When the reaction RuCl2(CO)3* → RuCl2(CO)2* + CO* on Ru(0001) precovered with 7.9 CO per nm² (1.02 nm² cell) is calculated with rev-vdW-DF2, the r(Ru···C) of the scissile bond in the transition structure is 2.58 Å, the imaginary frequency of the transition state (magnitude, rigid slab) is 139 cm^-1, the transition-state net Bader charge of the adsorbate is -1.18 e and the ZPE correction to the forward barrier is -0.06 eV.